Simulation summary

formula  space group  system  method  remark  result
cesium zirconium chloride(110)  #225  14.6 Å film  LDA  -  E_vac − E_CBM 3.72 eV
Hf4MoWSi4  #83  -  PBEsol  -  density of states within about 0.4 eV of the Fermi energy 0.350 states/eV per atom; Hill-averaged shear modulus GH 123.4 GPa; aggregate Young's modulus Y (VRH) 303.7 GPa; maximum zone-centre vibrational frequency of the computational cell 465.6 cm⁻¹; E_mix (ref. Hf2WSi2 and Hf2MoSi2, both P4/mbm) -0.213 meV/atom; Poisson's ratio (Voigt–Reuss–Hill average) 0.231
CsNbP2O8  C2/m  neutral P interstitial, 36-atom cell, from the pure elements  PET-OMat-S (machine-learned potential)  -  energy of formation 2.35 eV
VRu  -  (110)-oriented film, about 13 Å thick, with Pt for the outermost Ru  vdW-DF-cx  -  density of states within about 0.2 eV of the Fermi energy 1.088 states/eV per atom
W2S3Te  -  Se substituting for S (site 2 of 3) in a sheet, 4.17% Se  HSE06  -  calculated widest DOS gap near the Fermi level EF 2.102 eV; calculated electronic gap between occupied and empty levels 2.102 eV
Lu2Zr2O7(110)  #12  16.3 Å film  HSE06  -  calculated lowest direct bandgap 5.007 eV
Cs2MgSnTe4(100)  #121  4.5 Å film  N12-SX  -  E_vac − E_CBM 3.05 eV
Li2InAlSe4  #121  Pb-on-In substitution, 1 in 4  r2SCAN+rVV10  -  ΔE_sub 1.35 eV
uranium dodecaboride(001)  #225  7.4 Å film  r2SCAN+rVV10  -  γ_surf 4.40 J m⁻²
anti-ThCr2Si2-type La2BiO2  -  C-on-O substitution, 1 in 10  LDA  doubtful  ΔE_sub 9.23 eV
LaGaSe2(110)  #63  8.2 Å film  r2SCAN+rVV10  -  work function Φ 4.16 eV
Y3Sc3AsS5  Cm  -  LDA  -  density of states within about 0.4 eV of the Fermi energy 0.483 states/eV per atom
CaCu2Au2Al8  C2/m  -  PBEsol  doubtful: the cell and its end members may not have kept one structure  E_mix (ref. CaCu4Al8 and CaAu4Al8, both I4/mmm) -18.61 meV/atom
TaV3Ga2C2  P3m1  (11-20) surface, 5.9 Å film  HSE06  doubtful: it includes the strain energy of another functional's geometry  γ_surf 2.76 J m⁻²
GaPbIO6(11-20)  #149  10.3 Å film  HSE06  -  mean nearest-neighbor separation 1.899 Å; distance between the top and bottom atomic planes of the slab 10.03 Å; shortest nearest-neighbor distance 1.766 Å
Pt5PbSi  P4/mmm  neutral Pt-on-Si antisite, 28-atom cell  r2SCAN+rVV10  -  density of states within about 0.4 eV of the Fermi energy 0.486 states/eV per atom
CrCo3  #221  -  r²SCAN  -  density of states within about 0.4 eV of the Fermi energy 1.120 states/eV per atom; spin polarization ratio near the Fermi energy -13.82 %; largest atomic spin magnetic moment 1.378 μB
In2Ga6N7As  #156  -  r²SCAN  -  unit cell dimension a 3.363 Å; lattice parameter c 22.30 Å
Fe4Co(010)  #69  5.9 Å film  PBEsol  -  total magnetic moment per atom 2.42 Bohr magnetons per atom
cubic perovskite BaNbO3  #221  Na-on-Nb substitution, 1 in 8  rMS-RPBEl  doubtful: it includes the strain energy of another functional's geometry  ΔE_sub 0.02 eV
Mg3Rh2NiIn3  #189  neutral antisite Ni on the Rh sublattice, 27-atom cell  r²SCAN  -  average outward relaxation of the first-neighbor shell around the defect -0.017 Å; maximum host-atom displacement Δr_max 0.108 Å
TaWS2Te2  #187  Sb-on-Te substitution, 1 in 8  rVV10  -  density of states within about 0.4 eV of the Fermi energy 0.565 states/eV per atom
tantalum ditelluride  #187  -  LDA  -  density of states within about 0.4 eV of the Fermi energy 0.745 states/eV per atom
ordered PbS0.8Se0.2(110)  #87  13.3 Å film  HSE12  -  calculated lowest direct bandgap 2.009 eV
TiRhSi  -  (100)-oriented film, about 12 Å thick, with Ta for the outermost Ti  r²SCAN  -  calculated band gap Eg 0.00 eV
A15 Mo3Pt  -  -  HSE06  -  density of states within about 0.4 eV of the Fermi energy 0.762 states/eV per atom
KBaSb  P63/mmc  (11-20) surface, 6.0 Å film  HSE06  -  γ_surf 0.39 J m⁻²
Zr3Ir2AuAl3(10-10)  #189  12.6 Å film  r²SCAN  -  density of states within about 0.2 eV of the Fermi energy 0.523 states/eV per atom
RuGaF6  #148  neutral Ru vacancy, 32-atom cell  r²SCAN  -  net spin magnetization integrated over the cell 6 μB; largest atomic spin magnetic moment 1.287 μB
Ti4GaC2Se  #187  -  PBEsol  -  ΔHf -1.00 eV per atom
NbIrCo2  #123  neutral Nb vacancy, 32-atom cell, from the pure elements  SevenNet-0 (machine-learned potential)  -  energy of formation 2.73 eV
DyAgSn  #186  -  r²SCAN  -  V/N 24.0 Å³ per atom